Computed values

DFT-PBE run on Pb(IO3)2 (space group C2/c) finished: E_form = -0.54 eV atom⁻¹; vs observed: Pb(IO3)2 (phase not stated): formation enthalpy -505 kJ/mol (298.15 K)
DFT-r2SCAN run on vacancy-ordered double perovskite Br6Cs2Ti finished: E_form = -1.76 eV atom⁻¹; vs observed: formation enthalpy -1553 kJ/mol, or -1.788 eV/atom
r2SCAN0 run on BeF4Na2 (space group No. 139) finished: E_form = -3.18 eV atom⁻¹
r2SCAN+rVV10 run on UMoO4 (space group P2/c) finished: E_form = -2.80 eV atom⁻¹
DFT-HSE06 run on CCaO3 (space group No. 155) finished: E_form = -2.33 eV atom⁻¹; vs observed: CCaO3 (phase not stated): formation enthalpy -1207.1 kJ/mol (298 K, polymorph not named, listed separately from calcite)
DFT-PBE run on B4MgNi2V3 (space group No. 47) finished: E_form = -0.55 eV atom⁻¹
DFT-r2SCAN run on CsKO4Ru (space group No. 164) finished: E_form = -1.48 eV atom⁻¹
r2SCAN+U run on MnO4S (space group No. 88) finished: E_form = -1.76 eV atom⁻¹; vs observed: MnO4S (Cmcm): formation enthalpy -1064 kJ/mol, or -1.838 eV/atom (298 K)
DFT-PBE run on CoGeMn (space group No. 62) finished: E_form = -0.17 eV atom⁻¹
DFT-r2SCAN run on CdF6Pb2 (space group No. 159) finished: E_form = -2.51 eV atom⁻¹
DFT-r2SCAN run on GeKO5Os (space group No. 15) finished: E_form = -1.53 eV atom⁻¹
DFT-r2SCAN run on AuKTe (space group No. 51) finished: E_form = -0.77 eV atom⁻¹